Computed values

L11 silver antimony ditelluride, substitutional Mg impurity at the Ag site, 1/7 substitution | DFT-PBE | average DOS within approximately ±0.4 eV of the Fermi level 0.228 states/eV per atom